First-principles data

We ran transition-state theory on rev-vdW-DF2//r2SCAN+rVV10 on the reaction O-[C4H12NSi]* + MoOCl4 → O-MoCl4(O[C4H12NSi])* at a full inhibitor layer of bis(dimethylamino)dimethylsilane (bound by SiMe2(NMe2)2 + H* → SiC4H12N* + C2H7N; 2.1 per nm²), less one molecule per cell, on amorphous SiO2 with 4.1 OH per nm² (1.45 nm² cell, gas at 10 Pa) (remark: not checked against measurements; one patch of a glass that a learned potential made; the adsorbed precursor is ionized, so this holds only at about one per cell; the product can fall back, so it assumes a further step that takes 1 s; the reference layer relaxed to a lower form; the slab has a lower form; with estimated vibrations) and found that its log10 of the site-normalised net rate (s⁻¹) at 250 °C, parallel reactions not considered is -15.6, its log10 of the site-normalised net rate (s⁻¹) at 400 °C, parallel reactions not considered is -14.3 and its log10 of the site-normalised net rate (s⁻¹) at 550 °C, parallel reactions not considered is -14.0.